Calculated properties

amorphous In-Ga-Zn oxide (In:Ga:Zn = 2:1:1), O atom (neighbours Zn at 2.02 Å (which has 4 O), In at 2.08 Å (4 O), In at 2.11 Å (4 O), In at 2.25 Å (6 O); 2.39 Å from the defect) at an O vacancy (charge +1; the missing O was bonded to 3 In and 1 Zn; nearest metals In at 1.4 Å, In at 2.5 Å, In at 2.6 Å, Zn at 2.6 Å and Zn at 3.6 Å) | LAK on r2SCAN geometries (remark: a learned potential made the glass; it may ionize in a larger cell; this form is never the stable one in HSE06) | s-projected atomic spin population (PAW sphere): 0.010 electrons | p contribution to the atom's net spin in its projector augmented-wave (PAW) sphere: 0.055 electrons
one W atom on free-standing monolayer 1H-MoS2 with O in place of both S atoms of one column | RPBE on r2SCAN+rVV10 geometries (remark: the same calculation in r2SCAN+rVV10 missed its lab check; a lower state that displaces an atom of the sheet isn't counted) | adsorption energy at the most stable site, relative to the isolated atom (positive = bound): 3.88 eV | most favourable site energy, adatom on the perfect sheet taken as zero: -2.57 eV
freestanding ZrO2 membrane with (001) faces and 3 cation layers, derived from the polar oIII polymorph (Pca2_1), polar along c, F⁻ addition (positive face) paired with O-to-F exchange (negative face), 1 of each per cell, in-plane area 27 Å² | r2SCAN+rVV10 (remark: not checked against measurements; the k-mesh can miss a band edge) | electron affinity of the P+ face measured from the bulk E_C: 2.36 eV | EA (bulk band edge, negative polar face): 3.73 eV
the aqueous equilibrium [Hf(OH)2(H2O)6]²⁺ ⇌ [Hf(OH)3(H2O)4]⁺ + H2O + H⁺ | DLPNO-CCSD(T)/CBS//B3LYP-D4 plus ωB97M-V/SMD solvation with no outer waters and a literature proton hydration energy (remark: the same calculation in ωB97M-V/SMD missed its lab check; the method's mean absolute error on like measurements is 4.4 log units) | acidity constant pK_a at 25 °C: -1.1
180° polarization domain wall on (10-10) in wurtzite-structure GaN, IDB* zigzag inversion domain boundary, -4% biaxial strain perpendicular to the c axis | HSE06 on r2SCAN+rVV10 geometries (remark: not checked against measurements) | E_DW: 383.2 mJ/m² | Peierls barrier of the domain wall per unit area: 785.3 mJ/m²
the gas-phase reaction Al(NHtBu)3 → Al(NH2)(NHtBu)2 + Me2C=CH2 | ωB97M-V//PBE0-D3(BJ) (remark: not checked against measurements) | single-step enthalpy barrier at 298 K: 273.2 kJ mol⁻¹ | single-step Gibbs free energy barrier at 298 K and 1 bar: 271 kJ mol⁻¹ | single-step Gibbs free energy barrier at 500 K and 1 bar: 270 kJ mol⁻¹ | single-step Gibbs free energy barrier at 700 K and 1 bar: 269 kJ mol⁻¹
Ga1 In1 O4 Zn1 [P2/m], magnesium replacing zinc adjacent to antisite zinc on the gallium sublattice, net charge -1, row-wise ordering of Ga and Zn atoms | r2SCAN (remark: such values missed their lab check, which had only other elements) | Zn 2p XPS binding energy shift from the pristine host (initial-state approximation, one atom 1.6 Å away from the defect center): -0.53 eV | initial-state Ga 2p BE shift vs. pristine bulk (one atom at 2.8 Å from the defect center, lower-valued of 2 distinct environments there): -0.61 eV | initial-state ΔE_B(Ga 2p) w.r.t. perfect crystal (one atom at r = 2.8 Å from defect center, higher-valued of 2 site types at this r): -0.40 eV | initial-state Zn 2p BE shift vs. pristine bulk (one atom at 2.8 Å from the defect center, lower-valued of 2 distinct environments there): -0.54 eV | initial-state ΔE_B(Zn 2p) w.r.t. perfect crystal (one atom at r = 2.8 Å from defect center, higher-valued of 2 site types at this r): -0.36 eV | Zn 2p XPS binding energy shift from the pristine host (initial-state approximation, one atom 3.7 Å away from the defect center): -0.38 eV
low-cristobalite SiO2 (101) facet terminated by single silanols at 4.9/nm², Ti atom (in C12H33N4Ti; bonded to 4 N, and to O of the surface) of reacted Ti(NEtMe)4 (turned into C12H33N4Ti (with H from the slab, on O)), surface concentration Γ = 0.61 nm⁻² | r2SCAN ΔSCF on r2SCAN+rVV10 geometries (remark: its lab check passed, but had no case like this; its calibration, in a metal, may not carry over; other products may be lower; less sure for a transition metal in a compound) | Ti 2p3/2 BE (vs. E_vac of the adsorbate-free surface, one-point calibration to experiment): 461.43 eV
scission of AlH2I* into AlHI* and H* on γ-TiAl(110) terminated by Al | RPBE//rev-vdW-DF2 (remark: this method puts whole depositions too far uphill; a bond is so stretched that an adsorbate may be little more than its pieces) | ΔE of reaction with adsorbates at infinite separation: -0.30 eV
Ni1 Si2, (110) surface plane, fluorite structure, unreconstructed, terrace ending in a whole Si-Ni-Si layer, vicinal to (111), third lowest-energy edge termination in PBEsol at midway chemical potentials, whose least coordinated atom is Si with 3 neighbours, with 1 more Si atom per period than the crystal and its terraces would have | r2SCAN+rVV10 on rescaled PBEsol geometries (remark: not checked against measurements) | surface energy σ (chemical potentials midway between the pure elements' limits): 2.4 J m-2
α-Al2O3, zirconium replacing aluminum, Q = -1, S = 1, ~C3 | HSE06 | total aluminum spin population: 0.11 electrons | total oxygen spin population: 0.57 electrons | total zirconium spin population: 1.32 electrons
clean Si(100)-p(2×2) buckled-dimer surface after addition of 5.1 HBr per nm², recoil ejection of Br from the surface, outermost Br atom with 1 Br-Si bond to the surface, recoil along the outward surface normal, 1.18 nm² cell, 0 K | r2SCAN (remark: Bader's method divides the host's own bonds unreliably) | mean Bader charge on the bonded Si neighbors before the kick: 1.24 e
NH2- and NH-covered beta-phase Si3N4(0001) (6.0 and 6.0 per nm², respectively), Ti atom (bonded to 4 O, and to N of the surface) of intact adsorbed Ti(OiPr)4, surface concentration Γ = 0.67 nm⁻² | r2SCAN ΔSCF on r2SCAN+rVV10 geometries (remark: not checked against measurements; less sure for a transition metal in a compound) | initial-state part of the Ti 2p3/2 shift (relative to Ti bonded to 4 O in gaseous Ti(OiPr)4): -0.14 eV
15.5 O atoms per nm² between two CsCl-type NiAl(110) crystals, layers listed bottom to top, close-packed directions aligned | PBEsol + Landauer transport (remark: the same calculation in r2SCAN missed its lab check on sharp joins of pure metals; an idealized interface; a lower structure may exist) | specific resistance: 7.68 fΩ m² | mean electron reflection probability: 88.8 % | areal Landauer conductance: 0.1157 ×10¹⁵ S/m²
P at the Σ11 (113)[1-10] symmetric tilt grain boundary in fcc Rh, 1.19 solute atoms per nm² | RPBE (remark: the same calculation in r2SCAN missed its lab check) | minimum segregation energy over all sites, relative to the most stable bulk Rh site (negative if bound): -0.85 eV
the gas-phase dissociative ionization e⁻ + Si(SiCl3)Cl → Si(SiCl3) + Cl⁺ + 2 e⁻ | B2GP-PLYP-D3(BJ)//ωB97X-D3(BJ) (remark: not checked against measurements) | thermochemical threshold at 0 K: 17.06 eV
gaseous Al(PMe3)Cl3, from the crystal with space group P21/m, 2 formula units per primitive cell | rev-vdW-DF2 | electric dipole moment: 7.69 D | lowest ω_harm: 25 cm⁻¹ | mean bond length ⟨d(Al–Cl)⟩: 2.131 Å | mean bond length ⟨d(Al–P)⟩: 2.410 Å
amorphous InGaZnO_x (In/Ga/Zn molar ratio 5/1/6), Zn atom (bonded to 3 O; 2.61 Å from the defect) at interstitial H (charge -1; as a hydroxyl; nearest metals In at 2.6 Å, Zn at 2.6 Å, In at 2.7 Å, Zn at 2.7 Å and In at 2.8 Å) | LAK on r2SCAN geometries (remark: such values missed their lab check; a learned potential made the glass; the structure isn't a minimum in HSE06; it may ionize in a larger cell; metals trap two of the electrons, and in HSE06 such forms are almost never as stable as charge +1) | QCC C_Q for Zn-67: 53.7 MHz
Cu(111) with an adatom, reaction Cu* + HCl(g) + pyridine(g) → CuCl(py)(g) + 0.5 H2(g) (py = pyridine) at the added Cu atom (originally bonded to 3 Cu), 1.37 nm² cell | rev-vdW-DF2//r2SCAN+rVV10 (remark: not checked against measurements) | ΔE_overall per atom removed: -0.84 eV
Al1 Rh1 [Pm-3m], isolated [110] wire in vacuum, 0.57 nm in diameter,, 8 atoms per unit cell, composition Al4Rh4, T = 300 K, transport along the wire axis | RPBE on rescaled r2SCAN geometries (remark: not checked against measurements) | conductance in the ballistic limit: 3.39 G₀ | ballistic Landauer conductance per cross-sectional area G/A: 1.02 ×10¹⁵ S/m² | ballistic conductance per area normalized to the bulk value: 2.43 | ratio of electrical conductivity to that of the bulk for a common constant relaxation time: 2.01
aqueous cleavage of the Si-C bond of Si(OH)3-CH2NH2 (a cluster model of a low-k film, as made or after a plasma) by acid hydrolysis with H3O⁺, 3 added explicit waters, c(etchant) = 1 mol/L, along the associative path | ωB97M-V/C-PCM//B3LYP-D4 (remark: this method missed its lab check) | Gibbs free energy barrier at 25 °C (largest rise from the reactants or any preceding minimum): 162.2 kJ mol⁻¹ | lg(k/s⁻¹) per bond from Eyring theory at 25 °C and c(etchant) = 1 mol/L: -15.6
N2O on Si0.5Ge0.5(100) with mixed Si–Ge dimers, OH on the Si end and H on the Ge end, on alternate sides of the row, undissociated, 0.82 molecules/nm² | r2SCAN+rVV10 (remark: not checked against measurements; one random arrangement of the alloy; at best metastable, as a reacted form is lower in r2SCAN+rVV10) | adsorption energy (negative if bound): -0.29 eV
vacuum-separated HfO2 (111) slab containing 5 cation planes and constructed from the cubic structure (space group Fm-3m), adsorbate-free, no symmetry breaking allowed | r2SCAN+rVV10 (remark: the same calculation in HSE06 missed its lab check; keeps its phase only while its symmetry is held; the k-mesh can miss a band edge) | ionisation energy from the bulk band edge (mean of both faces): 7.20 eV
Ta [Im-3m], random substitution of tantalum by silicon, 12.0 defects per 100 lattice sites | r2SCAN on PBEsol geometries | N(E_F): 0.89 states/(eV atom)